First-principles data

crystal & case & theory & remark & lower limit of log10 of the uptake rate on Mo(110) over that on Si3N4 (150 °C) & lower limit of log10 of the uptake rate on Mo(110) over that on Si3N4 (250 °C) & lower limit of log10 of the uptake rate on Mo(110) over that on Si3N4 (350 °C) & upper limit of log10 of the uptake rate on Mo(110) over that on Si3N4 (150 °C) & upper limit of log10 of the uptake rate on Mo(110) over that on Si3N4 (250 °C) & upper limit of log10 of the uptake rate on Mo(110) over that on Si3N4 (350 °C) \\
\hline
adsorbate-free Mo(110) against non-crystalline Si3N4 with 4.3 NH2 and 4.3 NH per square nanometre & initial uptake of bis(tert-butylimido)bis(dimethylamido)molybdenum after the inhibitor ethanol (100 Pa; a full layer wherever it stays), precursor at 10 Pa & transition-state theory on rev-vdW-DF2//r²SCAN+rVV10 (no better than guessing on published processes) & this method missed its lab check on sticking probabilities; first steps on ideal surfaces, not a film's selectivity; one patch of a glass that a learned potential made; the limits are for a further step that takes 1 s or no time; the slab has a lower form; this approach missed its lab check on selectivity; uptake on Mo(110) is rough; uptake on Si3N4 is rough & -35.3 & -29.0 & -24.7 & -18.8 & -15.4 & -13.1 \\